Computed values

PBE predicts that GeSi2O6 (space group C222) (+2% uniaxial strain along [001]) has an E(ε) − E(0) of 1.426 meV/atom and a longitudinal stress in uniaxial tension (+) or compression (−) of 1.583 GPa.
PBEsol gives hexagonal ordered Ta0.5Nb0.5C (space group P-6, no. 174) (-2.4% biaxial strain in the (0001) plane, other dimensions held) an average nearest-neighbor distance ⟨dNN⟩ of 2.132 angstrom, a shortest Nb–neighbor distance in the first coordination shell of 2.130 angstrom and a longest Nb–neighbour distance in the first coordination sphere of 2.150 angstrom.
PBE predicts that orthorhombic ordered AlP0.25As0.75 (space group Pmm2, no. 25) has a static dielectric constant ε0 of 11.3.
PBE predicts that tetragonal PdAg3 (space group I4/mmm, no. 139) (+3% uniaxial strain along [001], other dimensions held) has a near-Fermi-level density of states (DOS, window half-width ≈ 0.2 eV) of 0.303 states/eV per atom, a mean carrier speed at the Fermi energy of 9.820 10⁵ m/s, an E(ε) − E(0) of 6.024 meV/atom and a longitudinal stress in uniaxial tension (+) or compression (−) of 3.626 GPa.